Simulation summary

formula	symmetry	system	theory	remark	result
amorphous In-Ga-Zn oxide (In:Ga:Zn = 4:1:1)	-	O atom (neighbours Zn at 1.93 Å (which has 4 O), Zn at 1.95 Å (5 O), In at 2.08 Å (5 O); 2.64 Å from the defect) at interstitial H (charge -1; as H on metal; nearest metals In at 1.8 Å, In at 1.9 Å, Zn at 3.1 Å, In at 3.3 Å and Ga at 3.3 Å)	HSE06 ΔSCF on r²SCAN geometries	not checked against measurements; a learned potential made the glass; usually not the lowest form at this charge; without the cell's charged background, about 0.2 eV higher per unit of positive charge	EB(O 1s) − ⟨EB(O 1s, defect-free film)⟩ -1.08 eV
the reaction CH3CH(CH3)NC(CH2)NCH(CH3)CH3* → CH3CH(CH3)NCCH2* + CH3CH(CH3)N* on Si-terminated CoSi2(111)	-	-	RPBE//rev-vdW-DF2	-	forward activation barrier from the adsorbed reactant 0.72 eV
alpha-Al2O3	R-3c	C on Al's site next to interstitial H, charge 0, C3 symmetry, local vibrational mode: the highest of 4, mainly a stretch of C-H	r2SCAN	-	harmonic frequency shift on replacing the defect's hydrogen with deuterium -978.4 cm⁻¹; harmonic H/D frequency ratio with the defect's H replaced by D 1.364; ¹²C→¹³C isotope shift of the harmonic frequency for the defect's C atom -10.0 cm⁻¹
bulk ZrF4	C2/c	etch reaction ZrF4(s) + 2 CO(g) → ZrF4(CO)2(g)	rev-vdW-DF2//r²SCAN+rVV10	only r2SCAN+rVV10 has a lab check's verdict	ΔE_overall per atom removed 1.41 eV
amorphous Ga2O3	-	O atom (bonded to 3 Ga at 1.86 to 1.99 Å), defect-free, quenched sample 4	r2SCAN	such values missed their lab check; a learned potential made the glass	C_Q(¹⁷O) 5.44 MHz; asymmetry ηQ of the quadrupole coupling tensor 0.67
Sc(Me-amd) adsorbed on Sc/Si-terminated ScSi(010) (axes c < a < b)	-	Me-amd: N,N'-dimethylacetamidinate	rev-vdW-DF2	this method missed its lab check; the program warned about an electronic state	reaction energy to form it from solid scandium and gaseous CH4, NH3 and H2 2.38 eV
borophosphosilicate glass with three B and two P to 14 Si (modelled as Si28B6P4O75)	-	reaction B-O + HCl → B-Cl + H-O of one molecule with one B-O bond, at one 1.35 Å bond picked for a low product, with the attacked B bonded to 3 O, and the leaving O to 1 B and 1 Si at an angle of 134° to the bond	PBE0-D3(BJ) on r²SCAN+rVV10 geometries	the glass is a bond-switching model	calculated supercell bandgap at the Γ point prior to insertion of the molecule 7.73 eV; calculated Eg(Γ) of the cell in the reactant complex 7.78 eV
the gas-phase dissociation GaCl(NEtMe) → GaCl + NEtMe	-	-	CCSD(T)//ωB97X-D3(BJ)	not checked against measurements	ΔE_diss(0 K) 0.90 eV
tantalum heminitride (Ta2N)	P-31m	vacancy-mediated migration of Sn, substitutional on the Ta site, paired with V_Ta	optB86b-vdW on r²SCAN geometries	not checked against measurements; activation energies built on it missed their lab check	activation energy for migration within the (001) plane 4.06 eV; upper limit on the migration energy for diffusion in all three dimensions 4.45 eV; highest saddle-point energy for solute jumps, relative to the most stable solute–vacancy pair 1.09 eV
aqueous SiH(NH2)2-NHSiH3 + HF2⁻ reaction (Si–N cleavage, cluster model of hydrogen-rich nitride or polysilazane)	-	3 extra explicit H2O, [etchant] = 1 M, associative alternative to the lowest pathway found	PBE0-D3(BJ)/SMD//B3LYP-D4	this method missed its lab check; ωB97M-V's Si-N barriers are far below those from measured etch rates	Gibbs free energy barrier at 25 °C (largest rise from the reactants or any preceding minimum) 77.5 kJ mol⁻¹
trimethylsiloxy-functionalized α-cristobalite SiO2(101) (2.4 OSiMe3 and 2.4 OH per nm²) with adsorbed SiH4	-	molecular adsorbate, areal density 0.61 nm⁻²	RPBE-D3//r²SCAN+rVV10	not checked against measurements; one of several forms of this termination	ΔE_ads (negative means binding) -0.24 eV
aqueous [TaO(OH)3(H2O)2]	-	octahedral, singlet	ωB97M-V/SMD//B3LYP-D4 with 12 explicit outer waters	-	mean IAO-derived total charge carried by the outer-shell waters 0.10 e